Calculated properties

compound, symmetry, case, functional, result
monoclinic HgZn5S4Te2, Cm, -, r2SCAN, mean atomic volume 23.4 Å3/atom
BaCa3Zn2, P4mm, on the lattice of BaSr3Zn2, HSE06, calculated energy gap 0.00 eV